Formula, Symmetry, Functional, Computed Eg [eV]
CrGeO4, Cmmm, r2SCAN+U, 0.00